Calculated properties

The Si_Hf–Cuᵢ complex in monoclinic HfO₂ [No. 14] (charge 0, spin 1/2, about C1 symmetry, nucleus: O with 1 Cu at 2.02 Å and 3 Hf at 2.13 to 2.22 Å, 2.02 Å from the atom with the most spin) was studied in HSE06, where its isotropic ¹⁷O hyperfine constant A_iso equals -38.4 MHz, its ¹⁷O anisotropic HFCC A_aniso (A∥ = A_iso + 2A_aniso) equals -8.79 MHz, its C_Q(¹⁷O) equals -1.29 MHz, its EFG asymmetry parameter η equals 0.66, its local spin population from Voronoi analysis equals 0.054 electrons and its site-projected net spin of s character (PAW sphere) equals 0.004 electrons.
Within PBEsol on HSE06 geometries, Ca on Al's site next to La on Al's site in alpha-Al2O3 [R-3c] (charge 0, spin 1/2, about C1 symmetry, nucleus: O with 4 Al at 1.85 to 1.99 Å, 2.58 Å from the atom with the most spin) is found to have an isotropic ¹⁷O hyperfine constant A_iso of -2.08 MHz, a ¹⁷O anisotropic HFCC A_aniso (A∥ = A_iso + 2A_aniso) of -5.20 MHz, a C_Q(¹⁷O) of 2.15 MHz and a local spin population from Voronoi analysis of 0.030 electrons.